Calculated properties

r2SCAN meta-GGA predicts that the P–Cd complex (P_In–Cd_In) in zinc blende InP (space group F-43m, #216) (charge +1, Cs symmetry, local vibrational mode: the highest of 9 found about its light atoms) (remark: further local modes may be missing) has a share of the mode's kinetic energy (on the defect's P) of 0.62, a share of the mode's kinetic energy (on a P 2.23 Å from the defect's P) of 0.24, a share of the mode's kinetic energy (on a P 2.27 Å from the defect's P, the highest in share of 3 such) of 0.04, a share of the mode's kinetic energy (on a P 2.27 Å from the defect's P, the 2nd highest in share of 3 such) of 0.03, a share of the mode's kinetic energy (on a P 2.27 Å from the defect's P, the 3rd highest in share of 3 such) of 0.03 and an angle of the motion from a ⟨111⟩ direction (for the defect's P) of 9 degrees.
harmonic transition-state theory on optB88-vdW//rev-vdW-DF2 predicts that H2O* → OH* + H* on acac-precovered Mo(110) (2.3 acac/nm²) (1.75 nm² cell, acac: acetylacetonate) (remark: the same calculation in rev-vdW-DF2 missed its lab check on clean surfaces' barriers; the layer rearranges into a lower form than its reference; the layer has a lower arrangement that the search missed; the barrier may be too high, as the path starts above the reactants' lowest state) has a log10 of the backward rate constant in s⁻¹ (300 °C, per site at unit coverages) of -2.0.
RPBE//rev-vdW-DF2 gives AlH2(CH3)(ads) → AlH2(ads) + CH3(ads) on Al/Cu-terminated θ CuAl2(101) an activation barrier from the adsorbed reactant of 0.73 eV and an energy of the transition state relative to the gas-phase reactant of -0.42 eV.
DFT (PBEsol) gives tantalum atom replacing aluminum at the Σ3 [1-10](111) symmetric tilt grain boundary in IrAl of CsCl type (0.62 nm² per solute atom) (remark: not checked against measurements; the fracture surfaces are metastable) a Rice-Wang change in the work of separation per solute atom (negative if embrittling) (solute left where the cleavage finds it) of 1.49 eV.
optB88-vdW//rev-vdW-DF2 gives the reaction CH3CHNCH3* → CH3CNCH3* + H* on Al/Cu-terminated η2-CuAl(001) (axes b < c < a) (remark: the same calculation in rev-vdW-DF2 missed its lab check) an activation barrier from the adsorbed reactant of 0.51 eV and an energy of the transition state relative to the gas-phase reactant of -1.46 eV.
r2SCAN meta-GGA gives an O atom (bonded to 2 In and 1 Zn; 2.74 Å from the defect) at an O vacancy (charge +2; the missing O was bonded to 2 Ga and 1 Zn; nearest metals Zn at 2.1 Å, Ga at 2.4 Å, Zn at 2.9 Å, Ga at 2.9 Å and In at 3.1 Å) in InGaZnO4 with an amorphous structure (remark: not checked against measurements; a learned potential made the glass; without the cell's charged background, about 0.2 eV higher per unit of positive charge; with the core hole its sign may differ) an initial-state O 1s binding-energy shift (relative to its element's mean in the defect-free film) of -0.62 eV and an initial-state O 1s binding-energy shift (relative to the same atom without the defect) of 0.44 eV.
transition-state theory with Eckart tunneling on ωB97M-V//ωB97X-D3(BJ) predicts that the gas-phase protolysis Ti(N(CH3)2)2Cl2 + CH3OH → Ti(N(CH3)2)(CH3O)Cl2 + HN(CH3)2 (remark: this method missed its lab check on rates; overstated, as the saddle lies below the reactants) has a log10 of the rate constant in cm³ molecule⁻¹ s⁻¹ (100 °C, high-pressure limit) of -15.2, a log10 of the rate constant in cm³ molecule⁻¹ s⁻¹ (200 °C, high-pressure limit) of -15.2, a log10 of the rate constant in cm³ molecule⁻¹ s⁻¹ (300 °C, high-pressure limit) of -15.1 and a log10 of the rate constant in cm³ molecule⁻¹ s⁻¹ (400 °C, high-pressure limit) of -15.1.
r2SCAN molecular dynamics gives one impact of a neutral 25 eV Ar atom on β-Si3N4(0001) with 6.0 NH2 and 6.0 NH per nm² after 4.0 NH2 per nm² were exchanged for Cl (incident along the normal, aimed at a point 0.1 Å from the highest Si atom, on a line that passes 0.53 Å from H 0.8 Å above the top and 0.93 Å from N at the top, slab at 0 K) (remark: the total energy wasn't well conserved; one trajectory, not a mean) a kinetic energy of the atoms that stay (at the run's end, after 254 fs) of 6.18 eV, a gain in potential energy (at the run's end, after 254 fs) of 5.58 eV and an energy carried off by the damping that stands for the surrounding solid (at the run's end, after 254 fs) of 9.00 eV.
r2SCAN meta-GGA predicts that cleavage through a sheet of Ru on Ir sites in the (111) plane of Ir (space group Fm-3m) (3.91 Ru per nm² or 1 per 4 primitive cells of the plane, neutral cell, cut between atomic planes 2.22 Å apart) (remark: may be of another magnetic state) has a traction (at a rigid opening of 0.25 Å) of 38.0 GPa, a traction (at a rigid opening of 0.45 Å) of 43.6 GPa, a traction (at a rigid opening of 0.65 Å) of 39.9 GPa, a traction (at a rigid opening of 0.9 Å) of 31.3 GPa, a traction (at a rigid opening of 1.4 Å) of 15.8 GPa and a traction (at a rigid opening of 2.2 Å) of 4.44 GPa.
binary-encounter-Bethe (BEB) theory on G0W0 levels//ωB97X-D3(BJ) predicts that gaseous LiH (name: lithium hydride) (remark: not checked against measurements) has an electron-impact ionization rate coefficient (Maxwellian electrons, kT = 2 eV) of 7.9e-16 m³/s, an electron-impact ionization rate coefficient (Maxwellian electrons, kT = 3 eV) of 3.8e-15 m³/s, an electron-impact ionization rate coefficient (Maxwellian electrons, kT = 5 eV) of 1.5e-14 m³/s and an electron-impact ionization rate coefficient (Maxwellian electrons, kT = 10 eV) of 4.6e-14 m³/s.
r2SCAN on HSE06 geometries predicts that the Sc–Sc complex (Sc_Mg–Sc_Mg) in rock salt MgO (charge +1, spin 1/2, about D2h symmetry, nucleus: O with 6 Mg at 2.06 to 2.11 Å, 4.73 Å from the atom with the most spin, mean of 4 alike) has a quadrupole coupling eQVzz/h of ¹⁷O of 0.09 MHz and a net spin on the atom (in its Voronoi cell) of 0.000 electrons.
r2SCAN meta-GGA gives an In atom (bonded to 5 O; 3.73 Å from the defect) at an O vacancy with one H 2.1 Å away (charge -1; as H on metal; the missing O was bonded to 2 In and 1 Ga; the metals nearest to the vacant site are Ga at 1.6 Å, In at 2.0 Å, In at 2.2 Å, In at 3.7 Å and Ga at 3.7 Å) in amorphous In-Ga mixed oxide with a molar In-to-Ga ratio of 1:1 (remark: not checked against measurements; a learned potential made the glass; it may ionize in a larger cell; metals trap two of the electrons, and in HSE06 such forms are almost never as stable as charge +1; without the cell's charged background, about 0.2 eV higher per unit of positive charge; with the core hole its sign may differ) an initial-state In 1s binding-energy shift (relative to its element's mean in the defect-free film) of 0.07 eV and an initial-state In 1s binding-energy shift (relative to the same atom without the defect) of 0.10 eV.
HSE06 on r2SCAN geometries predicts that GaP (F-43m) with Si on 6.25% of the P sites (1.5×10²¹ cm⁻³) (periodic array of neutral dopants, at the undoped r2SCAN lattice, no spin-orbit coupling) (remark: this method missed its lab check; the mass is rough, as the band is strongly mixed) has an optical effective mass of the holes of 0.460 m_e and a unscreened plasma energy of 2.15 eV.
HSE06 hybrid DFT gives interstitial fluorine in amorphous indium gallium zinc oxide (In:Ga:Zn = 5:1:3) (at a site where it rests at charge -1 as a fluoride ion, with F bonded to Ga at 2.10 Å, In at 2.33 Å, Zn at 2.35 Å, In at 2.48 Å, Fermi level at the conduction band minimum, against ½F2) (remark: a learned potential made the glass; not checked against measurements; one site in one model) a formation energy (charge -1) of -3.19 eV.
transition-state theory on r2SCAN+rVV10 predicts that the reaction As-As + HCl → As-Cl + H-As of one molecule with one As-As bond in amorphous As2Se3 (at one 2.53 Å bond picked for a low product, with the attacked As bonded to 2 Se and 1 As, and the leaving As to 1 Se and 2 As at angles of 85° and 95° to the bond) (remark: not checked against measurements; a learned potential made the glass; no tunnelling or back reaction) has a log10 of the prefactor in s⁻¹ (including the zero-point term, 25 °C) of 14.5, a log10 of the rate constant in s⁻¹ (once the molecule is beside the bond, 400 °C) of 3.5, a log10 of the rate per bond in s⁻¹ (in equilibrium with the gas at 1 bar, 400 °C) of -4.2, a log10 of the prefactor in s⁻¹ (including the zero-point term, 400 °C) of 13.8, a log10 of the rate constant in s⁻¹ (once the molecule is beside the bond, 900 °C) of 7.7 and a log10 of the rate per bond in s⁻¹ (in equilibrium with the gas at 1 bar, 900 °C) of 0.4.
r2SCAN meta-GGA predicts that interstitial Pt in zinc-blende GaAs (space group F-43m) (net spin 1 μB at charge +1 and 0 μB at charge 0) (remark: other motions may carry the capture; from an extrapolated curve; such barriers missed their lab check, and real ones can be far lower) has a Marcus capture barrier (electron capture at charge +1) of 0.81 eV.